Simulation summary

With DFT-PBEsol, we obtain for the Σ75 52.2° asymmetric (3 4̄ 0)/(2 1̄1 10) GB in fcc Rh with segregated F (lowest arrangement found, 3.69 solute atoms per nm²) (remark: not checked against measurements; the solute changed the boundary's structure) an average segregation energy per solute atom, referenced to the solute's most stable site in bulk Rh (negative = bound) of -2.29 eV.